{"formula": "Zr2NS", "sg": "P63/mmc", "xc": "DFT-r2SCAN", "formation energy [eV/atom]": -1.8}
{"formula": "tetragonal LaNiRuP₂", "sg": "I4̄m2, tetragonal", "xc": "DFT-r2SCAN", "formation energy [eV/atom]": -1.1}
{"formula": "triclinic Sm₃Re₂O₉", "sg": "P1̄, triclinic", "xc": "DFT-r2SCAN", "formation energy [eV/atom]": -2.9}
{"formula": "orthorhombic Mo₂Pd₃Pt", "sg": "Pmm2, orthorhombic", "xc": "DFT-r2SCAN", "formation energy [eV/atom]": -0.2}